Simulation summary

- Sc4CP in C2/c: DFT (r2SCAN) electrons per atom (filled shells, Sc 3d) 1.8, band centre from the Fermi level (filled shells, Sc 3d) -1.77 eV, electrons per atom (filled shells, C 2p) 3.5, band centre from the Fermi level (filled shells, C 2p) -2.44 eV, electrons per atom (filled shells, P 3p) 4.1, band centre from the Fermi level (filled shells, P 3p) -3.29 eV
- BaLaIr intermetallic in P-3m1: r2SCAN+rVV10 electrons per atom (filled shells, Ir 5d) 8.2, band centre from the Fermi level (filled shells, Ir 5d) -2.47 eV
- BaSrNi3 in P3m1: r2SCAN+rVV10 electrons per atom (filled shells, Ba 5p) 6.0, band centre from the Fermi level (filled shells, Ba 5p) -14.11 eV, electrons per atom (filled shells, Ni 3d) 9.0, band centre from the Fermi level (filled shells, Ni 3d) -1.78 eV
- RbNaMg2Br6 (rubidium sodium magnesium bromide) in C2/c: r2SCAN+rVV10 electrons per atom (filled shells, Rb 4p) 6.0, band centre from the valence band top (filled shells, Rb 4p) -9.02 eV, electrons per atom (filled shells, Br 4p) 5.8, band centre from the valence band top (filled shells, Br 4p) -1.35 eV
- LaNi2In in Pmma: DFT (r2SCAN) electrons per atom (filled shells, In 5s) 1.2, band centre from the Fermi level (filled shells, In 5s) -5.90 eV, electrons per atom (filled shells, In 5p) 2.1, band centre from the Fermi level (filled shells, In 5p) -2.40 eV
- TiCrGe (titanium chromium germanide) in P-62m: DFT (r2SCAN) electrons per atom (filled shells, Ti 3d) 2.9, band centre from the Fermi level (filled shells, Ti 3d) -1.65 eV, electrons per atom (filled shells, Cr 3d) 5.1, band centre from the Fermi level (filled shells, Cr 3d) -1.93 eV, electrons per atom (filled shells, Ge 4s) 1.3, band centre from the Fermi level (filled shells, Ge 4s) -9.42 eV
- La2IrGe3 in Fmmm: DFT (r2SCAN) electrons per atom (filled shells, La 5d) 2.0, band centre from the Fermi level (filled shells, La 5d) -2.49 eV, electrons per atom (filled shells, La 4f) 0.2, band centre from the Fermi level (filled shells, La 4f) -1.70 eV, electrons per atom (filled shells, Ir 5d) 8.1, band centre from the Fermi level (filled shells, Ir 5d) -2.52 eV
- AgMnSnS4 (silver manganese tin sulfide) in Imma: DFT (r2SCAN) electrons per atom (filled shells, Ag 4d) 9.8, band centre from the valence band top (filled shells, Ag 4d) -3.43 eV, electrons per atom (filled shells, Mn 3d) 5.2, band centre from the valence band top (filled shells, Mn 3d) -3.33 eV, electrons per atom (filled shells, Sn 5s) 1.2, band centre from the valence band top (filled shells, Sn 5s) -8.49 eV